zircon (ZrSiO₄), fluorine on the oxygen site | r2SCAN | Bader charge of the F atom in charge state +1 -0.88 e | Bader charge of the F atom in charge state -1 -0.77 e
magnesium aluminum oxide spinel, interstitial fluorine | r2SCAN | Bader charge of the F atom in charge state +1 -0.93 e | Bader charge of the F atom in charge state -1 -0.91 e
wurtzite ZnO (space group P63mc), F on O's site | r2SCAN | Bader charge of the F atom in charge state +1 -0.80 e
polar orthorhombic zirconium dioxide, interstitial fluorine | r2SCAN (remark: the guest may have taken a host atom's site; this charge state isn't settled) | Bader charge of the F atom in charge state +2 -0.81 e
cubic Dy₂O₃ (dysprosia) (space group Ia3̄), fluorine on the oxygen site | r2SCAN | Bader charge of the F atom in charge state +1 -0.85 e
interstitial F in a stack of amorphous HfO2 between TiN(001) electrodes with 5.2 more O per nm², 2.3 Å inside the electrode from interface 1, 8.6×10¹³ per cm² | LAK (remark: one site in one model; the defect moves or rebonds away from this site; only metastable here) | charge state of the F atom by Bader charge partitioning -0.88 e
wurtzite CdSe (space group P63mc), F on Se's site | r²SCAN+rVV10 | Bader charge of the F atom in charge state +1 -0.79 e
alpha-TeO2 (space group P41212), interstitial F | r2SCAN | Bader charge of the F atom in charge state +1 -0.70 e | Bader charge of the F atom in charge state -1 -0.78 e